First-principles data

formula, space group, case, theory, mean electron effective mass [electron masses]
rhombohedral Al2SeS, R3m, -, PBEsol+D3, 0.43
Ga4Al2PAs5, Cm, -, r²SCAN, 0.14
cubic KLaTi2O6, Fm-3m, -, LDA (VWN), 0.55
Hf3ZrO8, P-42m, "+1% biaxial strain in the (001) plane, other dimensions held", GGA-PBE, 0.91